{"formula": "FeTi3S6", "sg": "P-31c", "xc": "DFT-r2SCAN", "average second-order on-site IFC of Fe atoms [N/m]": 56, "average second-order on-site IFC of Ti atoms [N/m]": 130, "average second-order on-site IFC of S atoms [N/m]": 133}
{"formula": "Hf2Al", "sg": "I4/mcm", "xc": "DFT-r2SCAN", "average second-order on-site IFC of Hf atoms [N/m]": 127, "average second-order on-site IFC of Al atoms [N/m]": 147}
{"formula": "AlVW2O8", "sg": "P2/c", "xc": "r²SCAN+U", "average second-order on-site IFC of Al atoms [N/m]": 260, "average second-order on-site IFC of V atoms [N/m]": 309, "average second-order on-site IFC of W atoms [N/m]": 545, "average second-order on-site IFC of O atoms [N/m]": 248}
{"formula": "CaGeSiO5", "sg": "C2/c", "xc": "DFT-r2SCAN", "average second-order on-site IFC of Ca atoms [N/m]": 148, "average second-order on-site IFC of Ge atoms [N/m]": 435, "average second-order on-site IFC of Si atoms [N/m]": 717, "average second-order on-site IFC of O atoms [N/m]": 303}
{"formula": "Ba2CrSbO6", "sg": "Fm-3m", "xc": "r²SCAN+U", "average second-order on-site IFC of Ba atoms [N/m]": 140, "average second-order on-site IFC of Cr atoms [N/m]": 248, "average second-order on-site IFC of Sb atoms [N/m]": 538, "average second-order on-site IFC of O atoms [N/m]": 171}
{"formula": "EuBi2O4Br", "sg": "P4/mmm", "xc": "DFT-r2SCAN", "average second-order on-site IFC of Eu atoms [N/m]": 202, "average second-order on-site IFC of Bi atoms [N/m]": 200, "average second-order on-site IFC of O atoms [N/m]": 144, "average second-order on-site IFC of Br atoms [N/m]": 34}
{"formula": "Mg6CdZnO8", "sg": "P4/mmm", "xc": "DFT-r2SCAN", "average second-order on-site IFC of Mg atoms [N/m]": 161, "average second-order on-site IFC of Cd atoms [N/m]": 272, "average second-order on-site IFC of Zn atoms [N/m]": 128, "average second-order on-site IFC of O atoms [N/m]": 173}
{"formula": "Ca3Si2P4", "sg": "P21/c", "xc": "DFT-r2SCAN", "average second-order on-site IFC of Ca atoms [N/m]": 77, "average second-order on-site IFC of Si atoms [N/m]": 225, "average second-order on-site IFC of P atoms [N/m]": 142}
{"formula": "CsClO3", "sg": "R3m", "xc": "DFT-r2SCAN", "average second-order on-site IFC of Cs atoms [N/m]": 30, "average second-order on-site IFC of Cl atoms [N/m]": 799, "average second-order on-site IFC of O atoms [N/m]": 264}
{"formula": "SiO2", "sg": "I-43m", "xc": "DFT-r2SCAN", "average second-order on-site IFC of Si atoms [N/m]": 803, "average second-order on-site IFC of O atoms [N/m]": 424}
{"formula": "TlTbTe2", "sg": "R-3m", "xc": "r²SCAN+rVV10", "average second-order on-site IFC of Tl atoms [N/m]": 25, "average second-order on-site IFC of Tb atoms [N/m]": 94, "average second-order on-site IFC of Te atoms [N/m]": 73}
{"formula": "CsYbS2", "sg": "R-3m", "xc": "r²SCAN+rVV10", "average second-order on-site IFC of Cs atoms [N/m]": 37, "average second-order on-site IFC of Yb atoms [N/m]": 126, "average second-order on-site IFC of S atoms [N/m]": 88}
{"formula": "GaIrS3", "sg": "P21/m", "xc": "r²SCAN+rVV10", "average second-order on-site IFC of Ga atoms [N/m]": 168, "average second-order on-site IFC of Ir atoms [N/m]": 341, "average second-order on-site IFC of S atoms [N/m]": 181}
{"formula": "MnF3", "sg": "C2/c", "xc": "r²SCAN+U", "average second-order on-site IFC of Mn atoms [N/m]": 388, "average second-order on-site IFC of F atoms [N/m]": 123}
{"formula": "CaIn2SnO6", "sg": "R3", "xc": "DFT-r2SCAN", "average second-order on-site IFC of Ca atoms [N/m]": 157, "average second-order on-site IFC of In atoms [N/m]": 254, "average second-order on-site IFC of Sn atoms [N/m]": 402, "average second-order on-site IFC of O atoms [N/m]": 189}
{"formula": "FeCo6Ga5", "sg": "Cmmm", "xc": "DFT-r2SCAN", "average second-order on-site IFC of Fe atoms [N/m]": 170, "average second-order on-site IFC of Co atoms [N/m]": 153, "average second-order on-site IFC of Ga atoms [N/m]": 162}
{"formula": "Mg30NiFeO32", "sg": "P4/mmm", "xc": "r²SCAN+U", "average second-order on-site IFC of Mg atoms [N/m]": 192, "average second-order on-site IFC of Ni atoms [N/m]": 207, "average second-order on-site IFC of Fe atoms [N/m]": 199, "average second-order on-site IFC of O atoms [N/m]": 199}
{"formula": "SrAg2", "sg": "Imma", "xc": "DFT-r2SCAN", "average second-order on-site IFC of Sr atoms [N/m]": 52, "average second-order on-site IFC of Ag atoms [N/m]": 54}
{"formula": "Li3SbS3", "sg": "Pna21", "xc": "DFT-r2SCAN", "average second-order on-site IFC of Li atoms [N/m]": 37, "average second-order on-site IFC of Sb atoms [N/m]": 179, "average second-order on-site IFC of S atoms [N/m]": 100}
{"formula": "CsLi2(OH)3", "sg": "P21/m", "xc": "DFT-r2SCAN", "average second-order on-site IFC of Cs atoms [N/m]": 47, "average second-order on-site IFC of Li atoms [N/m]": 80, "average second-order on-site IFC of O atoms [N/m]": 334, "average second-order on-site IFC of H atoms [N/m]": 282}
{"formula": "CaAu5", "sg": "F-43m", "xc": "DFT-r2SCAN", "average second-order on-site IFC of Ca atoms [N/m]": 49, "average second-order on-site IFC of Au atoms [N/m]": 104}
{"formula": "Hg2SnSe4", "sg": "I-4", "xc": "r²SCAN+rVV10", "average second-order on-site IFC of Hg atoms [N/m]": 65, "average second-order on-site IFC of Sn atoms [N/m]": 187, "average second-order on-site IFC of Se atoms [N/m]": 107}
{"formula": "antifluorite Na2S", "sg": "Fm-3m", "xc": "DFT-r2SCAN", "average second-order on-site IFC of Na atoms [N/m]": 42, "average second-order on-site IFC of S atoms [N/m]": 72}
{"formula": "pyrochlore Dy2Ru2O7", "xc": "DFT-r2SCAN", "average second-order on-site IFC of Dy atoms [N/m]": 198, "average second-order on-site IFC of Ru atoms [N/m]": 447, "average second-order on-site IFC of O atoms [N/m]": 205}